DFT results

Formula	Space group	System	Theory	Remark	Result
triclinic C3H5N9	P-1, No. 2	under 3 GPa	r2SCAN+D3(BJ)	-	lattice constant a 4.782 Å; lattice constant b 5.706 Å; lattice constant c 11.17 Å; density 1.948 g/cm³; mean distance to the nearest neighbour 1.189 Å; shortest distance from H to its first shell of neighbours 1.016 Å
SnZn3S2Se2	Cmm2	-	MACE-MPA-0 (machine-learned potential)	-	volume 24.1 Å³/atom
tetragonal Na5PO4Te	P4/nmm, No. 129	-	HSEsol+SOC	-	volume 18.6 Å³/atom
Si4NbC3N2	R-3m	-	r2SCAN meta-GGA	-	volume 9.0 Å³/atom
tetragonal Pd6MnTi	P4/mmm, No. 123	under 10 GPa	r2SCAN meta-GGA	-	density of states within about 0.2 eV of the Fermi level 0.673 states/eV per atom; spin polarisation near the Fermi level 0.49 %; shear modulus (Hill average) 84.01 GPa; Young's modulus (Hill average) 224.4 GPa; elastic constant C11 288.4 GPa; elastic constant C12 194.1 GPa
CsCl-type AlFe	-	(111) in-plane biaxial strain of +0.8%	r2SCAN+SOC	doubtful: the run may have ended in a false, metastable or unconverged electronic or spin state	net magnetic moment 0.86 μB/atom
hexagonal GaInSe3	P63/mmc, No. 194	-	DFT (PBEsol)	-	volume 24.7 Å³/atom
monoclinic Zn4Mg2Se5Te	Cm, No. 8	(100) in-plane biaxial strain of +2%	M11	-	theoretical smallest direct gap 6.829 eV